non-crystalline InGaZnO4 formed by cooling at 3 kelvin per picosecond, In atom (bonded to 5 O; to 6 O without the defect; 2.72 Å from the defect) at interstitial H (charge -1; as a hydroxyl; nearest metals Zn at 2.3 Å, Zn at 2.6 Å, Zn at 2.6 Å, In at 2.7 Å and Zn at 2.9 Å) by DFT-r2SCAN (remark: such values missed their lab check, which had only other elements; a learned potential made the glass; metals trap two of the electrons, and in HSE06 such forms are almost never as stable as charge +1; includes a lasting rearrangement of the glass; the sign means little, as η is near 1) → quadrupole coupling constant C_Q of ¹¹⁵In 152 MHz, EFG asymmetry parameter η 0.91
amorphous phase of In-Ga-Zn-O with 4:1:1 cation stoichiometry, In atom (bonded to 5 O; to 4 O without the defect; 2.89 Å from the defect) at interstitial H (charge -1; as H on metal; nearest metals In at 1.9 Å, In at 2.1 Å, In at 2.9 Å, In at 3.0 Å and Zn at 3.4 Å) by DFT-r2SCAN (remark: such values missed their lab check, which had only other elements; a learned potential made the glass; usually not the lowest form at this charge) → quadrupole coupling constant C_Q of ¹¹⁵In -113 MHz, EFG asymmetry parameter η 0.66
amorphous In-Ga-Zn oxide (In:Ga:Zn = 3:1:2), In atom (bonded to 6 O; to 5 O without the defect; 3.53 Å from the defect) at interstitial H (charge +1; as a hydroxyl; nearest metals Zn at 2.5 Å, Ga at 2.5 Å, In at 2.6 Å, In at 2.8 Å and In at 2.9 Å) by DFT-r2SCAN (remark: such values missed their lab check, which had only other elements; a learned potential made the glass; the sign means little, as η is near 1) → quadrupole coupling constant C_Q of ¹¹⁵In -130 MHz, EFG asymmetry parameter η 1
amorphous phase of In-Ga-Zn-O with 2:2:1 cation stoichiometry, In atom (bonded to 5 O at 2.03 to 2.26 Å), defect-free, quenched sample 1 by r²SCAN with semicore states (remark: such values missed their lab check, which had only other elements; a learned potential made the glass) → quadrupole coupling constant C_Q of ¹¹⁵In -170 MHz
amorphous phase of In-Ga-Zn-O with 5:1:3 cation stoichiometry, In atom (bonded to 5 O at 2.10 to 2.14 Å), defect-free, quenched sample 3 by HSE06 on r²SCAN geometries (remark: such values missed their lab check, which had only other elements; a learned potential made the glass) → quadrupole coupling constant C_Q of ¹¹⁵In 181 MHz
amorphous phase of In-Ga-Zn-O with 1:1:2 cation stoichiometry, In atom (with a share of the trapped electrons; neighbours O at 2.16, 2.23, 2.34 and 2.62 Å; nearest metal Zn at 2.73 Å; 3.13 Å from the defect) at interstitial H (charge -1; as a hydroxyl; nearest metals Zn at 2.4 Å, Ga at 2.6 Å, Ga at 2.7 Å, Zn at 3.0 Å and Ga at 3.0 Å) by DFT-r2SCAN (remark: such values missed their lab check, which had only other elements; a learned potential made the glass; metals trap two of the electrons, and in HSE06 such forms are almost never as stable as charge +1) → quadrupole coupling constant C_Q of ¹¹⁵In -407 MHz, EFG asymmetry parameter η 0.29
amorphous In-Ga-Zn oxide (In:Ga:Zn = 3:1:1), In atom (bonded to 6 O; 3.00 Å from the defect) at interstitial H (charge -1; as a hydroxyl; nearest metals Ga at 2.5 Å, In at 2.7 Å, In at 3.0 Å, In at 3.0 Å and In at 3.3 Å) by HSE06 on r²SCAN geometries (remark: such values missed their lab check, which had only other elements; a learned potential made the glass; it may ionize in a larger cell; metals trap two of the electrons, and in HSE06 such forms are almost never as stable as charge +1; includes a lasting rearrangement of the glass; the sign means little, as η is near 1) → quadrupole coupling constant C_Q of ¹¹⁵In 193 MHz
amorphous indium-gallium oxide (3:1 In:Ga), In atom (bonded to 5 O at 2.04 to 2.35 Å), defect-free, quenched sample 3 by DFT-r2SCAN (remark: such values missed their lab check, which had only other elements; a learned potential made the glass; the sign means little, as η is near 1) → quadrupole coupling constant C_Q of ¹¹⁵In -264 MHz, EFG asymmetry parameter η 0.94
amorphous In-Ga-Zn oxide (In:Ga:Zn = 2:1:2), In atom (neighbours O at 2.03, 2.14, 2.15 and 2.63 Å; H at 1.75 Å; nearest metal In at 2.99 Å; 1.75 Å from the defect) at an O vacancy holding one H (charge +1; as H on metal; the missing O was bonded to 2 In and 2 Zn; nearest metals In at 2.1 Å, In at 2.3 Å, Zn at 2.5 Å, Zn at 3.1 Å and In at 3.7 Å) by DFT-r2SCAN (remark: such values missed their lab check, which had only other elements; a learned potential made the glass) → quadrupole coupling constant C_Q of ¹¹⁵In -430 MHz, EFG asymmetry parameter η 0.18
amorphous phase of In-Ga-Zn-O with 3:2:1 cation stoichiometry, In atom (bonded to 4 O and 1 H; to 5 O without the defect; 1.89 Å from the defect) at interstitial H (charge -1; as H on metal; nearest metals Zn at 1.8 Å, In at 1.9 Å, Ga at 2.9 Å, Zn at 3.1 Å and In at 3.1 Å) by LAK on r²SCAN geometries (remark: such values missed their lab check, which had only other elements; a learned potential made the glass; usually not the lowest form at this charge) → quadrupole coupling constant C_Q of ¹¹⁵In 250 MHz
amorphous In-Zn oxide (In:Zn = 1:1), In atom (neighbours O at 2.11, 2.16, 2.20, 2.27 and 2.36 Å; H at 1.96 Å; nearest metal Zn at 3.38 Å; 1.96 Å from the defect) at an O vacancy holding two H (charge +2; as one H on metal and a hydroxyl; the missing O was bonded to 4 In; nearest metals In at 2.0 Å, In at 2.1 Å, In at 2.4 Å, In at 2.6 Å and In at 3.5 Å) by HSE06 on r²SCAN geometries (remark: such values missed their lab check, which had only other elements; a learned potential made the glass) → quadrupole coupling constant C_Q of ¹¹⁵In 201 MHz, EFG asymmetry parameter η 0.72
amorphous phase of In-Ga-Zn-O with 5:1:6 cation stoichiometry, In atom (bonded to 6 O; 3.88 Å from the defect) at an O vacancy holding one H (charge +1; as H on metal; the missing O was bonded to 1 In, 1 Ga and 1 Zn; nearest metals Zn at 1.8 Å, Ga at 2.0 Å, In at 2.7 Å, Zn at 3.3 Å and Zn at 3.4 Å) by LAK on r²SCAN geometries (remark: such values missed their lab check, which had only other elements; a learned potential made the glass) → quadrupole coupling constant C_Q of ¹¹⁵In 102 MHz
amorphous indium-zinc oxide (1:3 In:Zn), In atom (bonded to 4 O; to 5 O without the defect; 2.09 Å from the defect) at an O vacancy holding one H (charge +1; as H on metal; the missing O was bonded to 3 In and 1 Zn; nearest metals Zn at 2.0 Å, In at 2.1 Å, In at 2.2 Å, In at 2.7 Å and Zn at 2.8 Å) by DFT-r2SCAN (remark: such values missed their lab check, which had only other elements; a learned potential made the glass) → quadrupole coupling constant C_Q of ¹¹⁵In -288 MHz, EFG asymmetry parameter η 0.55
amorphous In-Zn oxide (In:Zn = 2:1), In atom (bonded to 4 O and 1 H; to 5 O without the defect; 1.96 Å from the defect) at interstitial H (charge -1; as H on metal; nearest metals Zn at 1.7 Å, In at 2.0 Å, Zn at 2.7 Å, In at 2.8 Å and In at 3.2 Å) by LAK on r²SCAN geometries (remark: such values missed their lab check, which had only other elements; a learned potential made the glass; usually not the lowest form at this charge) → quadrupole coupling constant C_Q of ¹¹⁵In -210 MHz
amorphous phase of In-Ga-Zn-O with 2:1:1 cation stoichiometry, In atom (bonded to 6 O at 2.07 to 2.40 Å), defect-free, quenched sample 7 by HSE06 on r²SCAN geometries (remark: such values missed their lab check, which had only other elements; a learned potential made the glass) → quadrupole coupling constant C_Q of ¹¹⁵In -232 MHz
amorphous phase of In-Ga-Zn-O with 10:1:1 cation stoichiometry, In atom (bonded to 6 O at 2.14 to 2.43 Å), defect-free, quenched sample 2 by r²SCAN with semicore states (remark: such values missed their lab check, which had only other elements; a learned potential made the glass; the sign means little, as η is near 1) → quadrupole coupling constant C_Q of ¹¹⁵In 214 MHz
amorphous phase of In-Ga-Zn-O with 1:3:2 cation stoichiometry, In atom (bonded to 5 O; to 6 O without the defect; 2.44 Å from the defect) at an O vacancy holding one H (charge -1; as H on metal; the missing O was bonded to 1 In, 1 Ga and 1 Zn; nearest metals Zn at 1.5 Å, Ga at 1.6 Å, In at 2.4 Å, Ga at 3.1 Å and Zn at 3.3 Å) by LAK on r²SCAN geometries (remark: such values missed their lab check, which had only other elements; a learned potential made the glass; the structure isn't a minimum in HSE06; metals trap two of the electrons, and in HSE06 such forms are almost never as stable as charge +1) → quadrupole coupling constant C_Q of ¹¹⁵In -202 MHz
amorphous phase of In-Ga-Zn-O with 4:2:3 cation stoichiometry, In atom (bonded to 5 O; 3.89 Å from the defect) at an O vacancy holding two H (charge +2; as one H on metal and a hydroxyl; the missing O was bonded to 1 In, 1 Ga and 2 Zn; nearest metals Ga at 1.8 Å, Zn at 2.1 Å, In at 2.5 Å, Zn at 2.9 Å and Zn at 3.5 Å) by DFT-r2SCAN (remark: such values missed their lab check, which had only other elements; a learned potential made the glass) → quadrupole coupling constant C_Q of ¹¹⁵In -213 MHz, EFG asymmetry parameter η 0.74
amorphous indium-gallium oxide (1:2 In:Ga), In atom (bonded to 5 O; 3.81 Å from the defect) at an O vacancy (charge +2; the missing O was bonded to 4 In; nearest metals In at 2.0 Å, In at 2.2 Å, In at 2.5 Å, Ga at 3.2 Å and In at 3.5 Å) by HSE06 on r²SCAN geometries (remark: such values missed their lab check, which had only other elements; a learned potential made the glass; includes a lasting rearrangement of the glass; the sign means little, as η is near 1) → quadrupole coupling constant C_Q of ¹¹⁵In 213 MHz
amorphous indium-gallium oxide (2:1 In:Ga), In atom (bonded to 6 O at 2.08 to 2.35 Å) (the higher in coupling of 2 such), defect-free, quenched sample 2 by HSE06 on r²SCAN geometries (remark: such values missed their lab check, which had only other elements; a learned potential made the glass) → quadrupole coupling constant C_Q of ¹¹⁵In 206 MHz
In2O3 with an amorphous structure, In atom (bonded to 5 O at 2.06 to 2.27 Å), defect-free, quenched sample 3 by LAK on r²SCAN geometries (remark: such values missed their lab check, which had only other elements; a learned potential made the glass) → quadrupole coupling constant C_Q of ¹¹⁵In -166 MHz